First-principles data

According to PET-OMat-S (machine-learned potential), Bi2SbTe3 [P-3m1] (remark: doubtful: it relaxed to a cell whose proportions differ from the given one's by over 8%) has a lowest optical phonon at the zone centre (negative if imaginary) of 55.68 cm⁻¹. According to PBE+D3(BJ), CdI2-type MgBr2 ((0001) in-plane biaxial strain of -0.5%) has a lowest optical phonon at the zone centre (negative if imaginary) of 93.37 cm⁻¹, a mean electronic relative permittivity of 3.444 and a long-wavelength refractive index (mean over directions) of 1.856.